{"formula": "SiO2/4H-SiC stack with (0001) and (000-1) interfaces (model 4)", "case": "C atom (bonded to 1 C at 1.52 Å and 3 Si at 1.95 to 2.01 Å; 1.5 Å from the defect's centre; 1.3 Å into the 4H-SiC from the interface at the Si face (0001) of 4H-SiC) at a C dangling bond (backed by three C, a C on a Si site of the top layer) (charge +1; 1.2 Å into the 4H-SiC from the interface at the Si face (0001) of 4H-SiC) in a stack", "xc": "HSE06", "remark": "one small model of the interface", "q_IAO(C) in the ground state [e]": -0.75}